Computed values

With r2SCAN meta-GGA, we obtain for LiTl2InF6 in Fm-3m a 6s-projected electron count per Tl site in the occupied bands of 1.8, an occupied Tl 6s band center relative to the valence band maximum of -1.73 eV, a 6p-projected electron count per Tl site in the occupied bands of 0.4, an occupied Tl 6p band center relative to the valence band maximum of -3.03 eV, a 5s-projected electron count per In site in the occupied bands of 0.4 and an occupied In 5s band center relative to the valence band maximum of -5.32 eV.